Simulation summary

wurtzite Al0.67Sc0.33N with Ti on 4.17% of the cation sites and C on 4.17% of the anion sites, stress-free, one quasi-random Al30Sc16Ti2C2N46 cell by LDA (remark: the same calculation in r2SCAN+rVV10 missed its lab check) → high-frequency dielectric constant perpendicular to the c axis 5.71, extraordinary component of the high-frequency dielectric tensor, E ∥ c 6.06
wz-GaN:Zn,Hf with 8.33% Zn and 8.33% Hf as percentages of all cation sites, (0001) film at -2% biaxial strain, one quasi-random Ga40Zn4Hf4N48 cell by GGA-PBEsol (remark: the same calculation in r2SCAN+rVV10 missed its lab check) → high-frequency dielectric constant perpendicular to the c axis 6.07, extraordinary component of the high-frequency dielectric tensor, E ∥ c 6.45
wz-GaN:Mg,Hf with 8.33% Mg and 8.33% Hf as percentages of all cation sites, (0001) film at 0% biaxial strain, one quasi-random Ga40Mg4Hf4N48 cell by LDA (remark: the same calculation in r2SCAN+rVV10 missed its lab check) → high-frequency dielectric constant perpendicular to the c axis 5.84, extraordinary component of the high-frequency dielectric tensor, E ∥ c 6.05
wurtzite ZnO with Li on 8.33% of the cation sites and B on 8.33% of the cation sites, stress-free, one quasi-random Zn40Li4B4O48 cell by r²SCAN+rVV10 (remark: this method missed its lab check) → high-frequency dielectric constant perpendicular to the c axis 3.99, extraordinary component of the high-frequency dielectric tensor, E ∥ c 4.07
wurtzite GaN with Zn on 6.25% of the cation sites and Mo on 2.08% of the cation sites, stress-free, one quasi-random Ga44Zn3MoN48 cell by r²SCAN+rVV10 (remark: this method missed its lab check) → high-frequency dielectric constant perpendicular to the c axis 5.70, extraordinary component of the high-frequency dielectric tensor, E ∥ c 5.95
wurtzite-type GaN, stress-free by r²SCAN (remark: the same calculation in r2SCAN+rVV10 missed its lab check) → high-frequency dielectric constant perpendicular to the c axis 5.37, extraordinary component of the high-frequency dielectric tensor, E ∥ c 5.54
La-doped wurtzite ZnO with La on 8.33% of cation sites and charge-compensating vacancies on 4.17% of cation sites, stress-free, one quasi-random Zn42La4O48 cell by GGA-PBEsol (remark: the same calculation in r2SCAN+rVV10 missed its lab check) → high-frequency dielectric constant perpendicular to the c axis 4.84, extraordinary component of the high-frequency dielectric tensor, E ∥ c 4.97
wz-AlN:Ca,Ta with 25% Ca and 12.5% Ta as percentages of all cation sites, stress-free, one quasi-random Al30Ca12Ta6N48 cell by r²SCAN (remark: the same calculation in r2SCAN+rVV10 missed its lab check) → high-frequency dielectric constant perpendicular to the c axis 5.04, extraordinary component of the high-frequency dielectric tensor, E ∥ c 5.22
wurtzite AlN doped with 25% Gd on the cation sites, stress-free, one quasi-random Al36Gd12N48 cell by HSE06 (remark: the same calculation in r2SCAN+rVV10 missed its lab check) → high-frequency dielectric constant perpendicular to the c axis 4.92, extraordinary component of the high-frequency dielectric tensor, E ∥ c 5.01
wz-GaN:Zn,Sn with 12.5% Zn and 12.5% Sn as percentages of all cation sites, stress-free, one quasi-random Ga36Zn6Sn6N48 cell by r²SCAN (remark: the same calculation in r2SCAN+rVV10 missed its lab check) → high-frequency dielectric constant perpendicular to the c axis 5.99, extraordinary component of the high-frequency dielectric tensor, E ∥ c 6.24
wz-AlN:Zn,Si with 8.33% Zn and 8.33% Si as percentages of all cation sites, (0001) film at -3% biaxial strain, one quasi-random Al40Zn4Si4N48 cell by r²SCAN (remark: the same calculation in r2SCAN+rVV10 missed its lab check) → high-frequency dielectric constant perpendicular to the c axis 4.25, extraordinary component of the high-frequency dielectric tensor, E ∥ c 4.55
wurtzite Al0.83Sc0.17N doped with 4.17% Gd on the cation sites, stress-free, one quasi-random Al38Sc8Gd2N48 cell by HSE06 (remark: the same calculation in r2SCAN+rVV10 missed its lab check) → high-frequency dielectric constant perpendicular to the c axis 4.59, extraordinary component of the high-frequency dielectric tensor, E ∥ c 4.74